First-principles data

Task: estimate the r2SCAN result for monoclinic CuCrZrS$_4$ in P2/m.
Answer: n-type DOS effective mass 1.3 m_e, conduction-band effective DOS at 300 K 3.6e+19 cm⁻³, energy of the next same-spin conduction band above the lowest conduction band 0.07 eV, m$_h$ 0.56 m_e, density of states effective mass of holes 0.79 m_e and effective DOS N$_v$ (T = 300 K) 1.8e+19 cm⁻³

Q: What does r²SCAN+rVV10 give for LiPd(IO3)4 in P-1?
A: The net magnetic moment μ is 0.00 μ_B/atom.

Q: What does r2SCAN give for La4GaGe3 in Pmm2?
A: The per-atom electron population of the occupied La(5d) states is 2.1, the occupied La 5d band center relative to the Fermi level is -1.76 eV, the per-atom electron population of the occupied La(4f) states is 0.1, the occupied La 4f band center relative to the Fermi level is -1.48 eV, the per-atom electron population of the occupied Ga(4s) states is 1.1 and the occupied Ga 4s band center relative to the Fermi level is -5.95 eV.

Q: What does r²SCAN+U give for tetragonal Sm$_2$Mo$_2$O$_7$ in I4$_1$/a?
A: The per-atom electron population of the occupied Sm(5d) states is 1.2, the occupied Sm 5d band centre relative to the VBM is -4.50 eV, the per-atom electron population of the occupied Mo(4d) states is 3.7, the occupied Mo 4d band centre relative to the VBM is -3.93 eV, the per-atom electron population of the occupied O(2p) states is 4.9 and the occupied O 2p band centre relative to the VBM is -3.99 eV.

Q: What does r2SCAN give for monoclinic Sr$_3$MoO$_6$ in C2/m?
A: The electron band mass is 1.20 m_e.

Q: What does r²SCAN+rVV10 give for triclinic C$_{18}$H$_{20}$Au$_2$N$_8$ in P$\bar{1}$?
A: The electron band mass is 4.10 m_e.

Q: What does r2SCAN give for monoclinic Na$_3$BiMg$_2$O$_6$ in C2/m?
A: The electron effective mass at 5° from the a axis is 0.45 m_e, the electron effective mass along the b axis is 0.46 m_e and the electron effective mass at 5° from c* is 0.61 m_e.

Task: estimate the r2SCAN result for YMg5Pt2 in Immm.
Answer: small-sphere absorption in water over the 400–700 nm range 23 μm²/μm³ and small-sphere absorption in water over the 700–1350 nm range 3.8 μm²/μm³

Q: What does r2SCAN give for tetragonal ZrSnO$_4$ in I4$_1$/a?
A: The m$_e$* in the ab plane is 0.49 m_e and the c-axis electron effective mass is 0.66 m_e.

Q: What does r2SCAN give for NaTl2Rh3F12 in R-3m?
A: The m$_e$* in the ab plane is 2.7 m_e.

Task: estimate the r2SCAN result for cubic Mg$_3$Pd$_2$Al in Fd$\bar{3}$m.
Answer: plasma frequency ω$_p$ 4.98 eV, v$_F$,rms 7.26 ×10⁵ m/s and product of resistivity and mean free path 15.5 ×10⁻¹⁶ Ω m²

Task: estimate the r2SCAN result for Ca2In6Ga in Cmmm.
Answer: ε$_2$ at 0.5 eV excluding the intraband (Drude) term 86, ε$_2$ at 0.75 eV excluding the intraband (Drude) term 65, ε$_2$ at 1 eV excluding the intraband (Drude) term 49, ε$_2$ at 1.25 eV excluding the intraband (Drude) term 46, ε$_2$ at 1.5 eV excluding the intraband (Drude) term 39 and ε$_2$ at 2 eV excluding the intraband (Drude) term 22

Q: What does r2SCAN give for tetragonal La$_3$YGa$_4$ in P4/mmm?
A: The average volume of lanthanum atoms by Bader partitioning is 24.7 Å^3, the average volume of yttrium atoms by Bader partitioning is 17.3 Å^3 and the average volume of gallium atoms by Bader partitioning is 28.6 Å^3.

Task: estimate the r2SCAN result for tetragonal Sc$_2$GaAl in P4/mmm.
Answer: per-atom electron population of the occupied Al(3p) states 2.4 and occupied Al 3p band center relative to the Fermi level -2.76 eV

Q: What does r2SCAN give for TiV6W in Amm2?
A: The titanium electric field gradient (V$_{zz}$) is -1.43 ×10²¹ V/m², the Ti-site field-gradient asymmetry parameter is 0.86, the magnitude of e²qQ/h at the Ti site is 8.55 MHz, the highest Ti NQR frequency is 1.69 MHz, the tungsten electric field gradient (V$_{zz}$) is 5.06 ×10²¹ V/m² and the W-site field-gradient asymmetry parameter is 0.43.

Task: estimate the r²SCAN+U result for CeCa2RbCl8 in No. 10.
Answer: n-type DOS effective mass 20 m_e, conduction-band effective DOS at 300 K 2.2e+21 cm⁻³, energy of the next same-spin conduction band above the lowest conduction band 0.00 eV, energy of the opposite-spin conduction band minimum above the CBM 0.85 eV, density of states effective mass of holes 21 m_e and effective DOS N$_v$ (T = 300 K) 2.5e+21 cm⁻³

Task: estimate the r²SCAN+U result for RuNiYb2O6 in No. 12.
Answer: Yb spin moment magnitude (with SOC) 0.60 Bohr magnetons, Ni spin moment magnitude (with SOC) 1.63 Bohr magnetons, Ru spin moment magnitude (with SOC) 1.33 Bohr magnetons and net spin magnetic moment including spin–orbit interaction 1.79 μB per formula unit

Q: What does r2SCAN give for TlNO$_3$-III?
A: The shear modulus G is 10.5 GPa, the Young's modulus is 28.2 GPa, the transverse contraction ratio is 0.34, the ρ is 5.87 g/cm³, the bulk modulus of elasticity is 28.6 GPa and the A$_U$ is 0.54.
In experiments on it, the density is 5.55 g/cm³ (orthorhombic) and the bulk modulus is 23.5 GPa.

Q: What does r²SCAN+U+rVV10 give for monoclinic KLiMnBr$_4$ in P2$_1$/m?
A: The mean Bader effective charge Q$_B$ of K is 0.86 e, the mean Bader effective charge Q$_B$ of Li is 0.90 e, the mean Bader effective charge Q$_B$ of Mn is 1.30 e and the mean Bader effective charge Q$_B$ of Br is -0.77 e.

Q: What does r²SCAN+rVV10 give for monoclinic Pd(NO$_3$)$_2$·2H$_2$O in P2$_1$/c?
A: The mean atomic volume is 9.7 Å^3/atom.

Q: What does r2SCAN give for VW2Al in P42/mmc?
A: The computed E$_g$^SOC is 0.00 eV.

Task: estimate the r2SCAN result for monoclinic Cs$_4$RuO$_5$ in C2.
Answer: Ru–O nearest-neighbor distance 1.80 Å and Cs–O nearest-neighbor distance 2.83 Å

Task: estimate the r²SCAN+rVV10 result for K3AuSe2 in R-3c.
Answer: formation enthalpy -1.09 eV/atom

Q: What does r2SCAN give for monoclinic Sc$_2$Pt$_2$Zn$_3$ in C2/m?
A: The average volume of scandium atoms by Bader partitioning is 11.2 Å^3, the average volume of platinum atoms by Bader partitioning is 25.0 Å^3 and the average volume of zinc atoms by Bader partitioning is 15.3 Å^3.

Q: What does r2SCAN give for monoclinic La$_{12}$Rh$_2$Ir$_5$ in C2/m?
A: The density of states at the Fermi level is 0.78 per eV per atom.

Q: What does r²SCAN+rVV10 give for monoclinic Bi$_4$As$_3$S in Pm?
A: The width of the hyperbolic frequency range is 0.03 eV and the mean interband ε″ (800–2500 nm) is 40.

Task: estimate the r2SCAN result for orthorhombic Sc$_3$Zn$_9$Ga$_2$ in Immm.
Answer: ε$_2$ at 3 eV excluding the intraband (Drude) term 18 and ε$_2$ at 5 eV excluding the intraband (Drude) term 9.2

Q: What does r2SCAN give for tetragonal Rb$_2$TlCd$_2$F$_7$ in I4/mmm?
A: The rubidium electric field gradient (V$_{zz}$) is -3.14 ×10²¹ V/m², the Rb-site field-gradient asymmetry parameter is 0.00, the magnitude of e²qQ/h at the Rb site is 10.2 MHz, the highest Rb NQR frequency is 5.08 MHz, the thallium electric field gradient (V$_{zz}$) is 0.70 ×10²¹ V/m² and the Tl-site field-gradient asymmetry parameter is 0.00.

Q: What does r²SCAN+rVV10 give for rhombohedral Cs$_3$Na$_3$CdCl$_8$ in R$\bar{3}$m?
A: The Cd–Cl nearest-neighbor distance is 2.67 Å, the Na–Cl nearest-neighbor distance is 2.81 Å and the Cs–Cl nearest-neighbor distance is 3.38 Å.

Q: What does r2SCAN give for rhombohedral La$_3$Ni$_8$Al in R3m?
A: The smallest nickel–nickel separation d$_{min}$ is 2.44 Å, the Ni–Al nearest-neighbor distance is 2.73 Å and the La–Ni nearest-neighbor distance is 2.82 Å.

Task: estimate the r2SCAN result for Cu2GeS3 in Cmc21.
Answer: shear modulus G 37.1 GPa, Young's modulus 96.6 GPa, transverse contraction ratio 0.30, ρ 4.48 g/cm³, bulk modulus of elasticity 81.5 GPa and A$_U$ 0.29
When Cu2GeS3 (tetragonal) is measured, the density is 4.43 g/cm³ (300 K, low-temperature allotrope).

Q: What does r²SCAN with spin–orbit coupling give for monoclinic C$_6$H$_{10}$BF$_4$N$_3$O$_2$ in P2$_1$?
A: The spin-orbit-induced spin splitting in the valence band is 0.00 meV and the conduction-band spin splitting is 0.00 meV.